Computed values

* gaseous AlHF2, name: difluorohydridoaluminium: ωB97X-D3(BJ) harm. freq. (mode 1/6, ascending) 263 1/cm, harm. freq. (mode 2/6, ascending) 501 1/cm, harm. freq. (mode 3/6, ascending) 664 1/cm, harm. freq. (mode 4/6, ascending) 780 1/cm, harm. freq. (mode 5/6, ascending) 926 1/cm, harm. freq. (mode 6/6, ascending) 2054 1/cm